{"compound": "niobium", "space_group": "Im-3m", "system": "H-O pair (interstitial H and interstitial O), supercell with 108 lattice sites", "method": "RPBE on rescaled r2SCAN geometries", "remark": "not checked against measurements; only an order of magnitude, with no vibrational entropy", "base-10 logarithm of the mass-action constant for pair formation at 100 °C (dilute solution, concentrations per host atom)": 1.0, "base-10 logarithm of the mass-action constant for pair formation at 400 °C (dilute solution, concentrations per host atom)": 0.8}
{"compound": "ruthenium", "space_group": "P63/mmc", "system": "N-S pair (interstitial N and S on Ru's site), supercell with 96 lattice sites", "method": "RPBE on rescaled r2SCAN geometries", "remark": "not checked against measurements; the interaction reaches far, so further shells and periodic images may matter; only an order of magnitude, with no vibrational entropy", "base-10 logarithm of the mass-action constant for pair formation at 100 °C (dilute solution, concentrations per host atom)": 12.9, "base-10 logarithm of the mass-action constant for pair formation at 400 °C (dilute solution, concentrations per host atom)": 7.3}
{"compound": "Cu", "space_group": "Fm-3m", "system": "Co-O pair (Co on Cu's site and interstitial O), 108-site supercell", "method": "DFT-r2SCAN", "remark": "not checked against measurements; a lower filling of the d orbitals may be missing; only an order of magnitude, with no vibrational entropy", "base-10 logarithm of the mass-action constant for pair formation at 100 °C (dilute solution, concentrations per host atom)": 3.5, "base-10 logarithm of the mass-action constant for pair formation at 400 °C (dilute solution, concentrations per host atom)": 2.3}